Formula & System & Functional & Remark & Energy change on moving the solute from a substitutional site in bulk NiSi$_{2}$ to the segregation site [eV] \\
\hline
B substituting for Si at the Σ5 (310)[001] symmetric tilt grain boundary in fluorite NiSi$_{2}$ & substitutional at a Si site 1.0 Å from the GB plane, one solute per 0.92 nm² & r2SCAN & not checked against measurements & -0.35 \\